First-principles data

Q: What does r2SCAN+rVV10 give for tetragonal CuAlSiTe4 (I-4, no. 82)?
A: The density is 5.13 g/cm³, the energy above competing phases is 5 meV/atom and the cohesive energy is 3.50 eV/atom.
Measurements on CuAlSiTe4 (tetragonal) find a density of 4.86 g/cm³ (calculated from X-ray cell).

Q: What does r2SCAN+U give for rhombohedral LiLa2FeO6 (R-3, no. 148)?
A: The density is 6.43 g/cm³ and the energy above competing phases is -28 meV/atom.

Q: What does GGA-PBE give for orthorhombic PaRu (Cmcm, no. 63)?
A: The density is 13.26 g/cm³, the cohesive energy is 7.44 eV/atom and the states at Fermi level is 1.01 per eV per atom.

Q: What does r²SCAN give for monoclinic TlSbO2 (Cc, no. 9)?
A: The density is 7.09 g/cm³, the energy above competing phases is 104 meV/atom and the cohesive energy is 3.67 eV/atom.

Q: What does r2SCAN+D4 give for IrSbTe (P213)?
A: The density is 11.06 g/cm³ and the energy above competing phases is -99 meV/atom.
In experiments on it, the density is 11.2 g/cm³ (pyrite type, 298 K, ordered, X-ray density).

Q: What does r²SCAN give for monoclinic LiGe2N3 (C2/m, no. 12)?
A: The density is 5.97 g/cm³, the energy above competing phases is 336 meV/atom and the cohesive energy is 4.07 eV/atom.

Task: estimate the r2SCAN+rVV10 result for tetragonal CsCaP (P4/nmm, no. 129).
Answer: density 3.31 g/cm³, energy above competing phases -103 meV/atom and cohesive energy 3.19 eV/atom

Q: What does r²SCAN give for half-Heusler titanium nickel stannide (F-43m, no. 216)?
A: The density is 7.27 g/cm³, the energy above competing phases is -144 meV/atom and the cohesive energy is 4.78 eV/atom.
As measured, it has a density of 7.14 g/cm³ (AgAsMg type, powder, X-ray density).